crystal	symmetry	system	functional	average electron effective mass [m_e]
CdHgZn₂S₄	P3m1	1:1 superlattice	PBEsol	0.11
Sr4As2O	I4/mmm	-	PBEsol	0.24
PbHfO₃	P4mm	-	PBE	0.31
AlGaPAs	P4̄m2	2:2 superlattice	GLLB-SC	0.31
In2Al2SbAs2P	Pmm2	1 + 1 superlattice	PBE	0.05
AlGaN₂	P6̄m2	1:1 superlattice	PBE	0.20
Mg₆SSe₅	Cm	-	GLLB-SC	0.25
CsRbO₂	Pmmm	2:2 superlattice	PBEsol	0.61
ScGaO₃	P6₃/mmc	-	WC	0.36
SnPtSe₂S₂	Cm	1:1 superlattice	rev-vdW-DF2	0.36
Mg₂TeSe	P4/mmm	1:1 superlattice	PBEsol+SOC	0.24
ScAlN₂	P4/mmm	-	PBE	0.24